DFT results

We ran SevenNet-l3i5 (machine-learned potential) on Sb2TaOsO8 (I-4, #82) and found that its cell volume per atom is 13.3 Å³/atom.